C at a subsurface interstitial site of the Co/Si-terminated CoSi(100) surface, areal carbon concentration 1.3 nm⁻², lowest-energy configuration with the atom 2.15–4.3 Å below the surface
functional: RPBE on rescaled rev-vdW-DF2 geometries
remark: the same calculation in rev-vdW-DF2 missed its lab check on pure metals
E_rel with respect to C_ads: 2.05 eV